Calculated properties

| Formula | Symmetry | Theory | Remark | Enthalpy of mixing ΔH_mix from the Fm-3m end members MnAu2Zn and FeAu2Zn [meV/atom] |
|---|---|---|---|---|
| MnFeAu4Zn2 | P4/mmm, No. 123 | BEEF-vdW | doubtful: it includes the strain energy of another functional's geometry | -3.816 |